MnWO4 [Cmcm] by HSE06 hybrid DFT (remark: not the ground state) → computed largest gap near EF 4.029 eV, computed energy gap between occupied and unoccupied states 4.029 eV, max. atomic spin moment ms 4.406 μ_B; vs observed: MnWO4 (P2/c): ordered moment 4.42 μB (for Mn)